Computed values

Ga₃In₂BSb₆ [Pmm2, #25] was studied in GGA-PBEsol, where its V/N equals 28 Å^3/atom.
Within TM, WTa₃Nb₈ [C2/m, #12] is found to have a V/N of 18 Å^3/atom.